Computed values

Q: What does DFT-LDA give for monoclinic ZrSn₃Te₄S₄ [P2/m]?
A: The N(E) within ~0.4 eV of EF is 0.328 states/eV per atom.

Task: estimate the r2SCAN meta-GGA result for Nb substituting for Pb in PbO2 [Pnma] (12.5% Nb).
Answer: unit-cell edge length a 7.981 Å, b 3.572 Å, c-axis length 5.663 Å, average distance from the dopant site to its 7 nearest neighbors 2.106 Å and per-atom volume change ΔV/V0 0.257 %